Simulation summary

compound & system & method & remark & zero-point-corrected log10 of the reverse reaction rate in s⁻¹ at 125 °C & zero-point-corrected log10 of the reverse reaction rate in s⁻¹ at 400 °C \\
\hline
SiO2/Si0.75Ge0.25(001) interface with the Si0.75Ge0.25 strained to Si & Si dangling bond (backed by two Si and one Ge, a centre of the Pb family) near the interface, 0.9 Å into the Si0.75Ge0.25 from interface 1, total charge 0, reaction: Si-F + H2O → Si-OH + HF & r²SCAN + transition-state theory with a kT/h prefactor & one path at one site in one model; not checked against measurements & 1.9 & 6.6 \\
ordinary O atom close to the interface between HfO2 and the underlying Si(001) & 1.2 Å into the amorphous HfO2 from interface 2, the lower (001) face of Si against HfO2, total charge +1, reaction: H in a bond of the channel → H on the interface's O & HISS + transition-state theory with a kT/h prefactor & one path at one site in one model; not checked against measurements & -11.0 & -1.0 \\
N-Si2 dangling bond near the polar GaN/Si3N4 interfaces & 3.3 Å into the amorphous Si3N4 from interface 1, the Ga face, (0001), of GaN against Si3N4, total charge 0, reaction: N• + H2 → N-H + H & r²SCAN+rVV10 + transition-state theory with a kT/h prefactor & one path at one site in one model; not checked against measurements & 5.2 & 8.6 \\
a Si dangling bond (backed by three Si) near the interface of Al2O3 on Si(001) & 0.5 Å into the Si from interface 2, the lower (001) face of Si against Al2O3, total charge +1, reaction: Si-H → bare Si + H in a nearby bond & HISS + transition-state theory with a kT/h prefactor & one path at one site in one model; the same calculation in HSE06 missed its lab check & 3.0 & 7.3 \\
a Si dangling bond (backed by two O and one Si) near the interface of SiO2 on Si(110) & 1.4 Å into the amorphous SiO2 from interface 1, total charge 0, reaction: Si• + NH3 → Si-NH2 + H & HSE06 + transition-state theory with a kT/h prefactor & one path at one site in one model; the bonds that change differ from those named; the released atom ends up bonded, not free; only one step of a longer route, starting from an intermediate; not checked against measurements & 7.2 & 9.8 \\
Si_3≡C• defect near the interface of SiO2 on the polar faces of 4H-SiC & 0.8 Å into the 4H-SiC from interface 2, the C face, (000-1), of 4H-SiC against SiO2, total charge +1, reaction: among the atoms of C-H + H on an anion, a step that breaks O-H and forms C-H & HISS + transition-state theory with a kT/h prefactor & one path at one site in one model; a more direct path may be much lower; the same calculation in HSE06 missed its lab check & 7.2 & 9.8 \\
near-interface Si dangling bond (back bonds: 2 Si, 1 O) in HfSiO4 on Si(001) & 0.7 Å into the Si from interface 1, the upper (001) face of Si against HfSiO4, total charge 0, reaction: Si• + H2O → Si-OH + H & HISS + transition-state theory with a kT/h prefactor & one path at one site in one model; the released atom ends up bonded, not free; more than one step, with one saddle converged; not checked against measurements & -1.2 & 4.8 \\